Computed values

With r2SCAN+rVV10, we obtain for the reaction Ru(tmm)(CO)3 → Ru(tmm)(CO)2* + CO* (Ru(tmm)(CO)3 = tricarbonyl(trimethylenemethane)ruthenium) at a full inhibitor layer of diethyl disulfide (bound by Et2S2 → 2 C2H5S*; 2.8 per nm²) on TiN (100), bare (1.78 nm² surface unit cell) a Bader partial charge on the reacting Ti atom in the transition-state structure of 1.91 e, a Bader partial charge on the reacting Ru atom in the transition-state structure of 0.79 e and a Bader partial charge on the reacting C atom in the transition-state structure of 1.06 e.